Computed values

Formula, Space group, System, Method, Result
NiCoHfSi2, I-4m2, -, r²SCAN+rVV10, density of states within about 0.4 eV of the Fermi level 0.409 states/eV per atom; spin polarisation near the Fermi level 4.35 %; largest spin moment on one atom 0.845 μB
zinc-blende InP, F-43m, "Pb substituting for In, 1 in 27", r²SCANh, theoretical gap between filled and empty levels 0.000 eV; largest spin moment on one atom 0.101 μB